We ran TPSS on Al2SeSBrCl (Pm) (1 + 1 superlattice) and found that its E_onset (α = 10 μm⁻¹) is 4.653 eV, its reflectance R at λ = 589 nm is 13.34 %, its index of refraction n for 589 nm light is 2.151, its extinction coefficient k at 589 nm is 0.000, its index of refraction n for 193 nm light is 2.151 and its extinction coefficient k at 193 nm is 1.556.

We ran r2SCAN meta-GGA on Mg2HgAs2 (P3m1) and found that its E_onset (α = 10 μm⁻¹) is 1.463 eV, its reflectance R at λ = 589 nm is 43.76 %, its index of refraction n for 589 nm light is 4.258, its extinction coefficient k at 589 nm is 1.624, its index of refraction n for 193 nm light is 1.002 and its extinction coefficient k at 193 nm is 2.426.

We ran PBEsol+D3(BJ) on Al2SbAs (P-42_1m) (superlattice, 2/2 stacking) and found that its E_onset (α = 10 μm⁻¹) is 2.282 eV, its reflectance R at λ = 589 nm is 37.56 %, its index of refraction n for 589 nm light is 4.158, its extinction coefficient k at 589 nm is 0.178, its index of refraction n for 193 nm light is 1.007 and its extinction coefficient k at 193 nm is 2.442.

We ran r2SCAN+rVV10 on ZrCuSiAs-type LaZnAsO and found that its E_onset (α = 10 μm⁻¹) is 2.672 eV, its reflectance R at λ = 589 nm is 31.76 %, its index of refraction n for 589 nm light is 3.582, its extinction coefficient k at 589 nm is 0.039, its index of refraction n for 193 nm light is 1.600 and its extinction coefficient k at 193 nm is 1.986.

We ran DFT (PBEsol) on Rb2CuAuC4 (P4/mmm) (3 + 3 superlattice) and found that its E_onset (α = 10 μm⁻¹) is 2.120 eV, its reflectance R at λ = 589 nm is 21.09 %, its index of refraction n for 589 nm light is 2.604, its extinction coefficient k at 589 nm is 0.459, its index of refraction n for 193 nm light is 1.588 and its extinction coefficient k at 193 nm is 0.425.

When In2SeS (P2/m) (superlattice, 1/1 stacking) is calculated with r2SCANh, the E_onset (α = 10 μm⁻¹) is 2.527 eV, the reflectance R at λ = 589 nm is 28.88 %, the index of refraction n for 589 nm light is 3.324, the extinction coefficient k at 589 nm is 0.001, the index of refraction n for 193 nm light is 1.785 and the extinction coefficient k at 193 nm is 2.014.

When YSeS (Pmmm) (superlattice, 1/1 stacking) is calculated with r2SCAN meta-GGA, the E_onset (α = 10 μm⁻¹) is 3.180 eV, the reflectance R at λ = 589 nm is 24.77 %, the index of refraction n for 589 nm light is 2.977, the extinction coefficient k at 589 nm is 0.115, the index of refraction n for 193 nm light is 2.051 and the extinction coefficient k at 193 nm is 1.858.

We ran HSE12 on CaCdP (C2/m) and found that its E_onset (α = 10 μm⁻¹) is 2.563 eV, its reflectance R at λ = 589 nm is 31.97 %, its index of refraction n for 589 nm light is 3.602, its extinction coefficient k at 589 nm is 0.001, its index of refraction n for 193 nm light is 1.101 and its extinction coefficient k at 193 nm is 1.881.

When LiBS2 (I-42d) is calculated with DSH, the E_onset (α = 10 μm⁻¹) is 5.906 eV, the reflectance R at λ = 589 nm is 15.24 %, the index of refraction n for 589 nm light is 2.280, the extinction coefficient k at 589 nm is 0.000, the index of refraction n for 193 nm light is 3.679 and the extinction coefficient k at 193 nm is 0.628.

When MgVIrZn (F-43m) is calculated with r2SCAN meta-GGA, the E_onset (α = 10 μm⁻¹) is 0.786 eV, the reflectance R at λ = 589 nm is 59.48 %, the index of refraction n for 589 nm light is 2.764, the extinction coefficient k at 589 nm is 3.622, the index of refraction n for 193 nm light is 1.271 and the extinction coefficient k at 193 nm is 2.140.

We ran HSE06 hybrid DFT on TiGeO4 (Cmmm) (1 + 1 superlattice) and found that its E_onset (α = 10 μm⁻¹) is 4.931 eV, its reflectance R at λ = 589 nm is 13.58 %, its extinction coefficient k at 589 nm is 0.000 and its index of refraction n for 193 nm light is 1.945.

We ran SCAN on Sr2H2O2ClBr (P3m1) and found that its E_onset (α = 10 μm⁻¹) is 6.241 eV, its reflectance R at λ = 589 nm is 7.189 %, its index of refraction n for 589 nm light is 1.733, its extinction coefficient k at 589 nm is 0.000, its index of refraction n for 193 nm light is 2.226 and its extinction coefficient k at 193 nm is 0.200.